Formula	Space group	Theory	Elastic Debye temperature [K]
Pd2MgCaO6	Amm2	DFT (PBEsol)	384.0
Cu4Lu4O4SSe3	P4mm	DFT (PBEsol)	289.2
AlGa3PSb3	Pmm2	PET-OMAD-S (machine-learned potential)	268.1
Ba3Se2Te	P-3m1	DFT (LDA)	206.3
Sc4Bi3Te	Cmmm	DFT (PBEsol)	245.3
Sr2AsBr	R-3m	WC	224.8
P2SSe2	Immm	DFT (PBEsol)	380.3
SnZrSr2O6	Pm	DFT (PBEsol)	318.7